Calculated properties

| formula | case | functional | remark | result |
|---|---|---|---|---|
| cleavage of the Al(C2H5)–acac bond of adsorbed Al(C2H5)(acac) on the Al-terminated (100) surface of NiAl | acac: acetylacetonate | rev-vdW-DF2 | this method missed its lab check; the saddle has no imaginary mode on a rigid slab | intrinsic activation energy of the surface step, from the adsorbed reactant 0.92 eV |
| reaction RuCp2* → Ru(cyclo[CCHCHCHCH])(Cp)* + H* on Al-terminated RuAl(100) precovered with 3.1 CH3CH(CH2)CH3 per nm² | in-plane cell area 1.61 nm² | rev-vdW-DF2 | this method missed its lab check on clean surfaces' barriers; the saddle has no imaginary mode on a rigid slab | intrinsic activation energy of the surface step, from the adsorbed reactant 1.32 eV; transition-state energy relative to the gas-phase reactant 0.69 eV; coverage-induced shift of the transition-state energy from its clean-surface value, both relative to the gas phase 0.26 eV |
| cyclo[C(CH2C)CHCHCHCH]* → CHCHCHCHCCH2C* on Ir(100) | - | RPBE//rev-vdW-DF2 | - | intrinsic activation energy of the surface step, from the adsorbed reactant 1.13 eV |
| Cu(acac)2* → Cu(acac)* + acac* on CH3CH(CH2)CH3-modified Al-terminated θ-CuAl2(001) (CH3CH(CH2)CH3 coverage 2.7 nm⁻²) | 1.83 nm² cell, acac: acetylacetonate | RPBE//rev-vdW-DF2 | the surface itself rearranges; the layer rearranges into a higher form than its reference, and a lower one may exist; it may split as it lands; the search may have missed a lower arrangement of the layer | intrinsic activation energy of the surface step, from the adsorbed reactant 0.22 eV |
| elementary step *SiIOCH(CH3)2 → *SiOCH(CH3)2 + *I on the Si/Ti-terminated (131) facet of TiSi2 (C54 structure, a < b < c) | - | r2SCAN+rVV10//rev-vdW-DF2 | the same calculation in rev-vdW-DF2 missed its lab check | intrinsic activation energy of the surface step, from the adsorbed reactant 0.07 eV |
| the reaction CH3Cl* → CH3* + Cl* on Al-terminated D023-ZrAl3(110) | - | r2SCAN+rVV10//rev-vdW-DF2 | the same calculation in rev-vdW-DF2 missed its lab check | intrinsic activation energy of the surface step, from the adsorbed reactant 0.31 eV; transition-state energy relative to the gas-phase reactant -0.07 eV |
| hydrogen transfer to the surface (SiH2Cl2* → SiHCl2* + H*) on tetragonal WSi2(112) with Si termination and an initial Si adatom density of 14.5 nm⁻² | in-plane cell area 1.24 nm² | RPBE//rev-vdW-DF2 | the surface itself rearranges; the layer rearranges into a lower form than its reference; an adsorbed state may be short-lived; the search may have missed a lower arrangement of the layer | intrinsic activation energy of the surface step, from the adsorbed reactant 0.49 eV |
| reaction Ru(CH2CHCH2)2(cod)* → Ru(CH2CHCH2)(CH2CCH2)(cod)* + H* on Ru(0001) precovered with 7.5 O per nm² | 1.59 nm² cell, cod: 1,5-cyclooctadiene | r2SCAN+rVV10//rev-vdW-DF2 | the same calculation in rev-vdW-DF2 missed its lab check on clean surfaces' barriers | intrinsic activation energy of the surface step, from the adsorbed reactant 1.01 eV |
| Si2H6* → 2 SiH3* on (CH3)3CN-precovered Mo(110) (1.7 (CH3)3CN/nm²) | in-plane cell area 1.75 nm² | optB88-vdW//rev-vdW-DF2 | the same calculation in rev-vdW-DF2 missed its lab check on clean surfaces' barriers; an adsorbed state may be short-lived; only a state on top of the layer, and a chemisorbed one may have been missed; it may split as it lands; the path may rise further; only an estimate, as no saddle converged; further bonds break past the saddle | intrinsic activation energy of the surface step, from the adsorbed reactant 0.45 eV |
| dissociation of adsorbed HfNBr3 into adsorbed HfNBr2 and Br on the Hf/N-terminated HfN(100) surface | - | RPBE//rev-vdW-DF2 | - | intrinsic activation energy of the surface step, from the adsorbed reactant 0.41 eV |
| the reaction Mo(NH2)I4* → MoI4* + NH2* on Mo/N-terminated β-Mo2N(001) | - | optB88-vdW//rev-vdW-DF2 | the same calculation in rev-vdW-DF2 missed its lab check; close to its periodic image, so may depend on the cell's size; only an estimate, as no saddle converged; a reactant or product has no intact minimum; further bonds break past the saddle | intrinsic activation energy of the surface step, from the adsorbed reactant 0.73 eV |
| elementary step *CH2N → *CH2 + *N on the Ni/Si-terminated (010) facet of NiSi in the cell setting with b < a < c | - | RPBE//rev-vdW-DF2 | - | intrinsic activation energy of the surface step, from the adsorbed reactant 1.35 eV |
| reaction CoCp(CO)2* → CoCp(CO)* + CO* on Si-terminated CoSi2(111) precovered with 16.1 Si per nm² | in-plane cell area 1.49 nm² | RPBE//rev-vdW-DF2 | the reactant is unbound in this method, so this means little | intrinsic activation energy of the surface step, from the adsorbed reactant 0.71 eV |
| the reaction SiH2I2* → SiHI2* + H* on Si-terminated tetragonal MoSi2(112) precovered with 6.5 Br per nm² | 1.24 nm² cell | RPBE//rev-vdW-DF2 | the surface itself rearranges; the layer has a lower arrangement that the search missed; the layer rearranges into a higher form than its reference, and a lower one may exist; the reactant is unbound in this method, so this means little | intrinsic activation energy of the surface step, from the adsorbed reactant 2.53 eV |
| the reaction SiFCH3* → SiCH3* + F* on Si-terminated Mo5Si3(110) | - | optB88-vdW//rev-vdW-DF2 | the same calculation in rev-vdW-DF2 missed its lab check | intrinsic activation energy of the surface step, from the adsorbed reactant 0.78 eV |
| reaction Rh(EtCp)(cod)* → Rh(cyclo[C(CHCH3)CHCHCHCH])(cod)* + H* on Rh(211) precovered with 7.9 NH per nm² | 1.78 nm² cell, cod: 1,5-cyclooctadiene | r2SCAN+rVV10//rev-vdW-DF2 | the same calculation in rev-vdW-DF2 missed its lab check on clean surfaces' barriers; the slab's lower magnetic state isn't used | intrinsic activation energy of the surface step, from the adsorbed reactant 0.78 eV |